At the rVV10 level, PtGe3Se4Te4 in #8 (remark: doubtful: the cell and its end members may not have kept one structure) shows an enthalpy of mixing ΔH_mix from the P21/m end members PtSeTe and GeSeTe of 42.31 meV per atom.